- orthorhombic (Pca2_1) ZrO2(111) ferroelectric capacitor with Ru(0001) electrodes at zero bias, 6 cation planes thick, hcp Ru strained to fit the film, abrupt single-domain model, polarization counted from cubic fluorite, with 1/2 O removed and 1/2 F added for each outermost cation at its top interface, polarized toward the top interface, at the interface that the polarization points toward: r2SCAN+rVV10 (remark: not checked against measurements) greatest height of the film's O beyond its outermost cations 0.73 Å
- short-circuited Pt(111)/Hf0.5Zr0.5O2(111)/Pt(111) capacitor with the film in the ferroelectric Pca2_1 phase, 6 cation planes thick, ordered alloy, fcc Pt strained to fit the film, abrupt single-domain model, polarization counted from cubic fluorite, with 1/2 H added for each outermost cation at its top interface, polarized toward the top interface, at the interface that the polarization points toward: r2SCAN+rVV10 (remark: not checked against measurements; an electrode reconstructed) greatest height of the film's O beyond its outermost cations 0.85 Å